Simulation summary

an excess oxygen atom in a-W$_4$N (mean over cells, without zero-point energy) was studied in r²SCAN (remark: not checked against measurements; the glass itself settled at a site, which makes this unsure; a most stable site has a host atom moved to another place, and a lower one may have been missed; for H in metallic glasses such barriers are mostly above the measured ones; a learned potential made the glass), where its diffusion energy barrier equals 2.18 eV. Within CCSD(T)//ωB97X-D3(BJ), electron-attachment-induced dissociation of gaseous YBr into Br⁻ and a neutral yttrium atom (remark: not checked against measurements; an atom's spin-orbit lowering may be too small) is found to have a minimum energy thermochemically required for the reaction at 0 K of 1.32 eV. A free-standing (111) slab, 1.69 nm thick, of PtAl [No. 198] (24 atomic layers, unlike faces with the top one Pt-terminated and cut 0.87 Å above the next Al layer, 300 K, current along [10-1]) was studied in PBEsol on rescaled r²SCAN geometries (remark: not checked against measurements), where its ballistic conductance per unit width G/W equals 4.18 G₀/nm, its ballistic conductance per unit area equals 0.192 ×10¹⁵ S/m², its conductance per unit cross section relative to bulk in the ballistic limit equals 0.949 and its bulk-normalized conductivity (CRTA, same τ as bulk) equals 0.486. Within ωB97M-V//PBE0-D3(BJ), the gas-phase reaction TaCl5(NHMe2) → TaCl5 + HNMe2 (remark: not checked against measurements) is found to have a DH_298 (bond dissociation enthalpy) of 129.2 kJ mol⁻¹, a reaction Gibbs energy, Δ$_r$G, at T = 298 K and p = 1 bar of 78 kJ mol⁻¹, a reaction Gibbs energy, Δ$_r$G, at T = 500 K and p = 1 bar of 42 kJ mol⁻¹ and a reaction Gibbs energy, Δ$_r$G, at T = 700 K and p = 1 bar of 8 kJ mol⁻¹. The point defect $\mathrm{As_{S}}$ in hexagonal CdS was studied in r²SCAN+rVV10 with HSE06 band edges (remark: this method missed its lab check), where its most positive stable charge state equals 3 e and its minimum stable charge state equals -1 e. The point defect $\mathrm{Ta_{Ga}}$ in InGaZnO$_4$ [No. 10] (Ga and Zn ordered in rows, charge +2, atom: O with 1 Ta at 1.85 Å and 2 Zn at 2.03 Å, 1.9 Å from the defect) was studied in r²SCAN, where its ground-state q$_{Bader}$(O) equals -1.21 e and its Δq$_{Bader}$(O) relative to the pristine bulk equals 0.09 e. Within PBEsol + Landauer transport, the C11b WSi2(110) / 4 atomic planes of rock-salt TiN(001) / C11b WSi2(110) junction (listed from the bottom up, matched at 6:12:6 surface cells, strained by up to 2.3%, each crystal's close-packed rows turned from the last one's by 3° then 3°) (remark: the same calculation in r2SCAN missed its lab check on sharp joins of pure metals; an idealized interface; sensitive to the cell, as the crystal has few channels) is found to have a resistance-area product of 9.77 fΩ m², a mean electron reflectance of 56.9 % and a ballistic Landauer conductance per unit area of 0.05829 ×10¹⁵ S/m². The point defect $\mathrm{Cu_{i}}$ in ferroelectric LiNbO$_3$ [No. 161] (with the pure elements as reservoirs) was studied in HSE06 (remark: a lower state may be missing; an unsure finite-size correction; not checked against measurements), where its E$_f$(q = +5, E$_F$ = E$_{VBM}$) equals -6.90 eV. SiHF(ads) → SiF(ads) + H(ads) on the Mo(110) surface was studied in optB88-vdW//rev-vdW-DF2 (remark: not checked against measurements), where its energy of reaction with all species adsorbed separately equals -0.44 eV. ZB GaN containing 12.5% lithium and 12.5% niobium (cation basis) (stress-free, one quasi-random Ga36Li6Nb6N48 cell) was studied in HSE06 on r²SCAN+rVV10 geometries (remark: this method missed its lab check), where its theoretical E$_g$ (counting any defect levels) equals 1.8 eV. An O atom (bonded to 2 In and 2 Zn at 1.99 to 2.42 Å) in amorphous In-Zn-O with In:Zn = 1:1 (defect-free, quenched sample 2) was studied in r²SCAN with semicore states (remark: such values missed their lab check; a learned potential made the glass), where its oxygen-17 quadrupolar coupling C_Q equals 2.72 MHz. Within r²SCAN, RuAl [No. 221] (in uniaxial strain normal to (110), lateral lattice held) (remark: run without spin, though a magnetic state lies lower at the highest stress; past the first instability in r2SCAN) is found to have an elastic strain energy per atom under a tensile strain of 18% of 340.5 meV per atom, an elastic strain energy per atom under a tensile strain of 21% of 433.8 meV per atom, an elastic strain energy per atom under a tensile strain of 24% of 530.2 meV per atom, an elastic strain energy per atom under a tensile strain of 27% of 627.5 meV per atom, an elastic strain energy per atom under a tensile strain of 30% of 724.0 meV per atom and an elastic strain energy per atom under a tensile strain of 33% of 818.0 meV per atom. Within LAK on r²SCAN geometries, a Zn atom (bonded to 4 O at 1.90 to 2.04 Å) in amorphous phase of In-Ga-Zn-O with 3:1:1 cation stoichiometry (defect-free, quenched sample 1) (remark: such values missed their lab check; a learned potential made the glass) is found to have a ⁶⁷Zn NQCC (C_Q) of 28.5 MHz. the initially clean α-MoO$_3$(010) surface with 10.8 O atoms per nm² each replaced by 2 F (1.29 nm² cell) was studied in r²SCAN+rVV10 (remark: a rebuilt layer, which a real surface needn't reach; the slab may be too thin), where its HOMO level of the slab's upper half relative to vacuum equals -8.53 eV and its CBM of the slab's upper half vs. vacuum equals -6.26 eV. Within r²SCAN+rVV10, tetragonal (P42/nmc) Hf$_{0.5}$Zr$_{0.5}$O$_2$ co-doped with 9.38 at.% Al and 9.38 at.% P (cation basis) (stress-free, one quasi-random Hf13Zr13Al3P3O64 cell) (remark: the tetragonal cell is distorted, and is tetragonal only on average) is found to have a Z*(Al), mean of 3.39 e, a Z*(Hf), mean of 5.17 e, a Z*(Zr), mean of 5.25 e, a Z*(P), mean of 4.14 e and a Z*(O), mean of -2.47 e. Iridium-vacancy-assisted migration of iridium-site zinc in fcc Ir (path: the lowest for long-range travel) was studied in PBEsol (remark: this method missed its lab check), where its lowest eigenvalue of the saddle-point elastic dipole tensor relative to the orientation-averaged ground state (positive for lattice expansion) equals -2.9 eV, its intermediate principal component of the activation elastic dipole, saddle point minus orientation-averaged ground state (positive if it expands the crystal) equals 2.6 eV and its max. principal value of the migration dipole tensor, transition state minus orientational average of the ground state (> 0 for expansion) equals 15.2 eV. Within ωB97M-V/C-PCM//B3LYP-D4, the neutral aqueous hydrolysis of SiH(SiH$_3$)$_2$-H (a molecular model of silicon) at the Si–H bond (2 further explicit waters, in pure water, direct path with no adduct) (remark: this method missed its lab check) is found to have a G(reactant complex) − G(separated reactants) at 25 °C of 32.2 kJ mol⁻¹, a ΔG(separated reactants → TS) at 25 °C for Si–H rupture accompanied by Si–O formation and 3 H transfers of 151.7 kJ mol⁻¹ and a Gibbs free energy change from the separated reactants to the product complex at 25 °C of -26.6 kJ mol⁻¹. Within r²SCAN+rVV10, polar orthorhombic (Pca21) ZrO2 with Al on 6.25% of the cation sites and compensating vacancies on 1.56% of the O sites ((111) film at -1% biaxial strain, one quasi-random Zr30Al2O63 cell, single domain, axis 1 the long one and 3 along the polarization as counted from fluorite) (remark: not checked against measurements; the polar phase is strongly distorted; functionals disagree widely) is found to have an e$_{33}$ of -2.24 C/m2. the dipolar dissociation (DD) channel e⁻ + SFBr → F⁻ + [SBr]⁺ + e⁻ (gas phase) was studied in PBE0-D3(BJ)//ωB97X-D3(BJ) (remark: not checked against measurements), where its minimum energy thermochemically required for the reaction at 0 K equals 9.44 eV. gaseous ScOBr (name: bromooxoscandium) was studied in ωB97M-V//ωB97X-D3(BJ), where its positive-ion energy change on relaxing from the neutral's geometry equals -0.56 eV and its energy of the optimised anion relative to the vertically formed anion equals -0.11 eV. Within DD-r²SCAN, interstitial Ir in monoclinic HfO2 [P21/c] (net spin 2 μB at charge +5 and 1 μB at charge +4) (remark: an unsure charge correction; such values missed their lab check) is found to have a vertical emission energy for radiative electron capture at charge state +5 of 5.21 eV. Within LC-ωPBE-D3(BJ)/SMD//B3LYP-D4, the aqueous reaction of [B(OH)$_2$F-F]⁻ with H$_3$O⁺ that splits the B-F bond by acid hydrolysis (3 further explicit waters, etchant at 1 mol/L, dissociative path) (remark: this method missed its lab check; the change with temperature is unreliable) is found to have a lg(k/s⁻¹) per bond from Eyring theory at 80 °C and c(etchant) = 1 mol/L of 2.9 and a lg(k/s⁻¹) per bond from Eyring theory at 160 °C and c(etchant) = 1 mol/L of 3.0. Within r²SCAN, a Ga atom (with a share of the trapped electrons; neighbours O at 1.88, 1.89, 1.96 and 2.02 Å; nearest metal In at 2.63 Å; 1.99 Å from the defect) at an O vacancy (charge 0; the missing O was bonded to 1 In and 2 Ga; nearest metals In at 1.4 Å, Ga at 2.0 Å, Ga at 2.5 Å, Zn at 3.5 Å and Ga at 3.5 Å) in amorphous In-Ga-Zn oxide (In:Ga:Zn = 2:3:1) (remark: a learned potential made the glass) is found to have a s-electron gain inside the atomic sphere vs. the same atom with no defect of 0.07. Within HSE06 ΔSCF on r²SCAN+rVV10 geometries, a surface F atom (bonded to Al, and to Zr of the adsorbate; 0.3 Å above the adsorbate-free surface's top heavy atom) beside intact adsorbed ZrCl4 on amorphous Al2O3 with 7.2 F per nm² (coverage 0.90 per nm²) (remark: its lab check passed, but had no case like this; one small patch, and a learned potential made the glass; the surface is metastable, as it has a lower form; a bond of the surface opens) is found to have an E$_B$(F 1s) (adsorbate-free surface E$_{vac}$ = 0, calibrated to one experimental line) of 691.75 eV.